Simulation summary

Mn [Fm-3m] was studied in WC (remark: doubtful), where its density of states within about 0.4 eV of the Fermi energy equals 1.516 states/eV per atom.

A neutral Mn vacancy in L12 MnPt3 [Pm-3m] (32-atom cell) was studied in r²SCAN+rVV10, where its density of states within about 0.4 eV of the Fermi energy equals 0.770 states/eV per atom, its spin polarization near EF equals 10.84 %, its total magnetization of the cell equals 31.85 μB and its maximum spin magnetic moment on a single atom equals 4.127 μB.

A lead atom occupying a tin lattice site (Pb_{Sn}) in Fe3Sn [Fm-3m] (substituted fraction x = 1/8) was studied in DFT-LDA, where its density of states within about 0.4 eV of the Fermi energy equals 0.939 states/eV per atom, its spin polarization near EF equals -32.27 %, its total magnetization of the cell equals 47.51 μB and its maximum spin magnetic moment on a single atom equals 2.498 μB.

Nb substituting for Mo (site 1 of 3) in TiMoN2 [P-6] (16.7% Nb) was studied in DFT (PBEsol), where its density of states within about 0.4 eV of the Fermi energy equals 0.182 states/eV per atom.